First-principles data

PBEsol run on MgZnSe2 in R3m finished: elastic constant C13 = 35.95 GPa, elastic constant C33 = 97.29 GPa, elastic constant C44 = 16.04 GPa, Poisson's ratio (Hill average) = 0.338, longitudinal speed of sound in a polycrystal = 4.397 km/s, transverse speed of sound in a polycrystal = 2.174 km/s
PBEsol run on Na₂HgSiSe₄ in I4̄2m, #121 finished: elastic constant C13 = 14.64 GPa, elastic constant C33 = 80.10 GPa, elastic constant C44 = 9.36 GPa, Poisson's ratio (Hill average) = 0.318, longitudinal speed of sound in a polycrystal = 2.939 km/s, transverse speed of sound in a polycrystal = 1.518 km/s
PBEsol run on ZrIn₂Ga in I4/mmm, #139 finished: elastic constant C13 = 46.85 GPa, elastic constant C33 = 172.6 GPa, elastic constant C44 = 66.11 GPa, Drude plasma energy (mean over directions) = 4.718 eV, Drude plasma energy (in the basal plane) = 4.859 eV, Drude plasma energy (along c) = 4.421 eV
PBEsol run on ordered LuTe₀.₅S₀.₅ in R3̄m, #166 finished: elastic constant C13 = 64.42 GPa, elastic constant C33 = 143.0 GPa, elastic constant C44 = 66.15 GPa, Drude plasma energy (mean over directions) = 2.554 eV, Drude plasma energy (in the basal plane) = 2.985 eV, resistivity times mean free path, ρλ (mean over directions) = 37.50 10⁻¹⁶ Ω m²